{"compound": "CsHgInCl6", "space_group": "P312", "method": "PET-OMat-S (machine-learned potential)", "lowest optical phonon frequency at Γ (imaginary shown as negative) [cm-1]": 35.06}